MnCrTi (Amm2) | r²SCAN | density 6.27 g/cm³ | energy above competing phases 72 meV/atom | cohesive energy 3.81 eV/atom | states at Fermi level 0.71 per eV per atom
CoY₃O₆ (R3̄) | r²SCAN | density 5.40 g/cm³ | energy above competing phases 66 meV/atom | cohesive energy 6.59 eV/atom
orthorhombic CoLa₂O₄ (100) (Cmce) | r²SCAN (remark: may be polar) | surface energy 1.7 J/m2
Ag₂Cs₂F₅ (P4/mmm) | r2SCAN+rVV10 | bulk modulus 47 GPa
ThBa₂O₄ (Pbam) | a photodiode's simulation (drift-diffusion, with HSE06's gap and AMSET on r2SCAN's bands) | photodiode bandwidth 1.36 GHz | bandwidth-efficiency product 0.83 GHz | saturation current density 831.9 A/cm² | quantum efficiency at 266 nm 61 %
CaBa₃Si₈ (101̄0) (R32) | r²SCAN | surface energy 0.7 J/m2
MgCaSr (P4/nmm) | r2SCAN+rVV10 | formation energy 0.0 eV/atom
ZnMgTeSe (P3m1) | HSE | theoretical band gap 2.5 eV